Calculations on VAu2AgSe4 (No. 111) with SevenNet-l3i5 (machine-learned potential) yield a volume of 31 Å³ per atom.